[transition-state theory with Eckart tunneling on ωB97M-V//ωB97X-D3(BJ) (ωB97X-V for some structures)] gas-phase reaction MoOF4 + Si(OH)2(OSiH3)2 → MoO(OSi(OH)(OSiH3)2)F3 + HF, second reactant: a molecular model of a geminal silanol; surface modeled: silica (remark: not checked against measurements): log10 of the ratio of reaction rate to collision rate at 100 °C in the high-pressure limit = -7.3, log10 of the ratio of reaction rate to collision rate at 200 °C in the high-pressure limit = -7.2, log10 of the ratio of reaction rate to collision rate at 300 °C in the high-pressure limit = -7.1, log10 of the ratio of reaction rate to collision rate at 400 °C in the high-pressure limit = -7.0
[transition-state theory on rev-vdW-DF2//r²SCAN+rVV10] amorphous Al₂O₃ with 7.2×10¹⁴ OH/cm², reaction O-H* + MoOF4 → O-MoOF3* + HF at a full inhibitor layer of bis(dimethylamino)dimethylsilane (bound by SiMe2(NMe2)2 + H* → SiC4H12N* + C2H7N; 1.8 per nm²), less one molecule per cell,, 1.11 nm² supercell, gas pressure 10 Pa (remark: not checked against measurements; its electronic state is in doubt; one patch of a glass that a learned potential made; the slab has a lower form; with estimated vibrations): log10 of the reactive sticking probability at 400 °C = -0.1
[transition-state theory on optB88-vdW//r²SCAN+rVV10] amorphous Si3N4 with 4.3 NH2 and 4.3 NH per nm², reaction N-H* + TaCl5 → N-TaCl4* + HCl, 1.16 nm² cell, gas at 10 Pa (remark: r2SCAN+rVV10 missed its lab check on sticking probabilities; its edge-sharing tetrahedra may be unusually reactive; one patch of a glass that a learned potential made; the slab has a lower form): log10 of the reactive sticking probability at 250 °C = 0.0
[transition-state theory on r²SCAN+rVV10] native copper oxide modeled as Cu₂O(100) with 5.6 bridging OH nm⁻², reaction C3H9OSi* + H2O → C3H10OSi + OH* at a full inhibitor layer of (dimethylamino)trimethylsilane (bound by SiMe3(NMe2) + H* → SiC3H9* + C2H7N; 2.8 per nm²), 1.43 nm² supercell, gas pressure 10 Pa (remark: this method missed its lab check on layers' densities and losses; no saddle was found): log10 of the reactive sticking probability at 250 °C = -6.6
[transition-state theory with Eckart tunneling on ωB97M-V//ωB97X-D3(BJ)] the gas-phase silylation InF3 + Si2H6 → In(SiH3)F2 + SiH3F (remark: not checked against measurements): log10 of the ratio of reaction rate to collision rate at 100 °C in the high-pressure limit = -7.1, log10 of the ratio of reaction rate to collision rate at 200 °C in the high-pressure limit = -6.7, log10 of the ratio of reaction rate to collision rate at 300 °C in the high-pressure limit = -6.4, log10 of the ratio of reaction rate to collision rate at 400 °C in the high-pressure limit = -6.2
[transition-state theory on r²SCAN+rVV10] clean TiN (100) facet, reaction MoCl5 → MoCl4* + Cl* at a full inhibitor layer of butylphosphonic acid (bound by BuPO3H2 → PC4H10O3* + ½ H2; 5.6 per nm²), 1.78 nm² supercell, gas pressure 10 Pa (remark: not checked against measurements; a surface atom is drawn up, over an unknown barrier; from a constrained structure, not a true saddle; with estimated vibrations): log10 of the reactive sticking probability at 400 °C = -38.8
[transition-state theory with Eckart tunneling on ωB97M-V//ωB97X-D3(BJ)] gas-phase reaction HF + Si(OCH3)(OSiH3)3 → CH3OH + SiF(OSiH3)3, second reactant: a molecular model of a methoxy group; surface modeled: silica (remark: not checked against measurements): log10 of the ratio of reaction rate to collision rate at 100 °C in the high-pressure limit = -12.7, log10 of the ratio of reaction rate to collision rate at 200 °C in the high-pressure limit = -11.2, log10 of the ratio of reaction rate to collision rate at 300 °C in the high-pressure limit = -10.1, log10 of the ratio of reaction rate to collision rate at 400 °C in the high-pressure limit = -9.4
[transition-state theory on rev-vdW-DF2//r²SCAN+rVV10] bare molybdenum(110), reaction MoCl5 → MoCl4* + Cl* at a full inhibitor layer of pyridine (bound by pyridine → C5H4N* + ½ H2; 4.6 per nm²), less one molecule per cell,, 1.54 nm² supercell, gas pressure 10 Pa (remark: not checked against measurements; an upper limit; with estimated vibrations): log10 of the reactive sticking probability at 400 °C = -0.2